First-principles data

crystal	symmetry	method	remark	volume [Å^3/atom]
CoNiCuIn	Pmmm	hybrid DFT (HSE06)	-	14
Mg4NbVAs6	Cm	DFT-PBEsol	doubtful: it relaxed to a cell whose proportions differ from the given one's by over 8%	23